Computed values

| Compound | Symmetry | Case | Theory | Remark | Result |
|---|---|---|---|---|---|
| KInZrBr<sub>6</sub> | R3 | - | r2SCAN+rVV10 | - | ρ 4.18 g/cm³; E<sub>compound</sub> − E<sub>competing</sub> phases 7 meV/atom; cohesive energy (E<sub>coh</sub>) 3.58 eV per atom |
| BaAuGe | P6<sub>3</sub>/mmc | - | r²SCAN | the magnetic order is undecided | net magnetic moment μ 0.0 μB per atom |
| Ba<sub>3</sub>Mg<sub>26</sub>P<sub>6</sub> | P4/mmm | - | r²SCAN | - | atomic volume 23 Å³ per atom |
| ZnMoTeO<sub>6</sub> | P2<sub>1</sub>2<sub>1</sub>2 | - | G0W0 with spin-orbit coupling | - | theoretical bandgap 4.8 eV |
| NaCa<sub>3</sub>Cd<sub>4</sub> | P4/mmm | - | phonons alone in PBEsol, at 300 K | - | electron MFP at room temperature 5.9 nm |
| Ba2TiO3(TeO3) | R3m | - | HSE06 | - | atomic volume 15 Å³ per atom |
| Ca<sub>2</sub>P<sub>2</sub>Se<sub>6</sub> | P2<sub>1</sub>/c | gap: HSE06, wavelength: 589, thickness: 500 | r2SCAN with spin-orbit coupling, by independent particles and with the shift to HSE06's gap, where absorption reaches 1 per μm | - | E(α = 1 μm⁻¹) with SOC 3.28 eV |
| CsSrBi | P4/nmm | temperature: 300 | Boltzmann equation in PET-MAD, on a structure that the potential relaxed and DFT didn't | - | average lattice thermal conductivity at room temperature from the Boltzmann transport equation with a machine-learned potential 1.04 W m-1 K-1; lattice thermal conductivity along the most conductive direction at room temperature from the Boltzmann transport equation with a machine-learned potential 1.24 W m-1 K-1; smallest principal value of the MLIP-based BTE lattice thermal conductivity tensor at room temperature 0.64 W m-1 K-1; ratio of largest to smallest principal lattice thermal conductivity at room temperature from the phonon Boltzmann equation with a machine-learnt potential 1.94; average isotopically pure lattice thermal conductivity at room temperature (BTE, machine-learning potential) 1.04 W m-1 K-1; average fractional linewidth Γ/ω at room temperature from the phonon BTE with an ML potential 1.9 % |